Calculated properties

## Ti10Ge3Si3 (space group Amm2), neutral Ge-on-Ti antisite (next to 3 Ge, 3 Si and 2 Ti), 32-atom cell
r2SCAN+SOC results
N(E) within ~0.4 eV of E_F: 0.673 states/eV per atom

## Cu2HgSnSe2Te2 (space group C2), In substituting for Sn, 16.7% In
HSE12s results
N(E) within ~0.4 eV of E_F: 0.230 states/eV per atom